{"compound": "W self-diffusion along the coincidence interface of W(110) with Al-terminated α-Al2O3(0001)", "system": "matched at 11:4 surface cells, rotated by 7.1°, Al2O3 strained by 3% and -3.4%", "method": "PBEsol", "remark": "the same calculation in r2SCAN missed its lab check; an idealized interface; metastable, as the host can rebuild around the defect; the cell's two interfaces act on each other across the thin layer", "W self-interstitial formation energy [eV]": 0.25}